First-principles data

AlCo2Ti in P4/mmm by DFT (LDA) => average DOS within approximately ±0.2 eV of the Fermi level 0.722 states/eV per atom, average Fermi velocity 2.787 10⁵ m/s